Computed values

At the r2SCAN level, Ga1 H1 Sn1 Sr1 (P3m1) (+1.6% biaxial strain parallel to (0001)) shows an energy relative to the unstrained cell of 4.358 meV/atom and a mean in-plane stress, positive in tension of 1.990 GPa.
At the PET-MAD-S 1.6+D3(BJ) (machine-learned potential) level, wurtzite AlN (P63mc) (-1.5% biaxial strain in the (0001) plane) shows an energy relative to the unstrained cell of 6.832 meV/atom and a mean in-plane stress, positive in tension of -7.303 GPa.